DFT results

When KTaB$_2$O$_6$ (Pna2$_1$) is calculated with DFT (r2SCAN), the electronic permittivity is 3.15.
When KNO3 (R3m) is calculated with DFT (r2SCAN), the electronic permittivity is 2.17, the lowest optical vibration at Γ is 122 cm⁻¹ and the highest vibration at Γ, with the longitudinal shift is 1465 cm⁻¹.
We ran DFT (r2SCAN) on K2ScReO6 (R-3m) and found that its electronic permittivity is 4.33, its lowest optical vibration is 43 cm⁻¹, its highest vibration at Γ, with the longitudinal shift is 911 cm⁻¹, its largest principal refractive index is 2.19 and its largest principal Born charge of Sc is 5.73 e.
When Na$_2$CO$_3$ (Cc) is calculated with DFT (r2SCAN), the electronic permittivity is 2.27, the lowest optical vibration is 74 cm⁻¹, the highest vibration at Γ, with the longitudinal shift is 1564 cm⁻¹ and the polar coupling factor 1/ε∞ − 1/ε0 is 0.287.
When MgBr$_2$O$_4$ (P2$_1$/c) is calculated with DFT (r2SCAN), the electronic permittivity is 3.09, the lowest optical vibration at Γ is 38 cm⁻¹ and the highest vibration at Γ, with the longitudinal shift is 787 cm⁻¹.
We ran DFT (r2SCAN) on Bi(BF$_4$)F$_2$ (P1) and found that its electronic permittivity is 2.56.
We ran DFT (r2SCAN) on Ca(ClO$_2$)$_2$ (C2/m) and found that its electronic permittivity is 3.26.
When NaLiMoO$_4$ (Imma) is calculated with DFT (r2SCAN), the electronic permittivity is 3.01, the lowest optical vibration is 100 cm⁻¹, the highest vibration at Γ, with the longitudinal shift is 927 cm⁻¹ and the frequency of Li in step with its own copies is 258 cm⁻¹.
We ran DFT (r2SCAN) on RbNa$_2$O(OH) (I4mm) and found that its electronic permittivity is 2.78, its lowest optical vibration at Γ is 69 cm⁻¹ and its highest vibration at Γ, with the longitudinal shift is 3160 cm⁻¹.
We ran DFT (r2SCAN) on Cu2ZnTiS4 (I-4) and found that its electronic permittivity is 10.42.
We ran DFT (r2SCAN) on BaCd$_2$I$_6$ (P2/c) and found that its electronic permittivity is 4.04.
When Cs2ZnGeCl6 (R3m) is calculated with DFT (r2SCAN), the electronic permittivity is 2.68.